Formula & Space group & Functional & Enthalpy of formation [eV/atom] \\
\hline
rhombohedral Nb$_2$Ca$_3$O$_8$ & R$\bar{3}$m & MS2 & -2.90 \\
rhombohedral Al$_2$CdSiO$_6$ & R3 & r2SCAN & -2.65 \\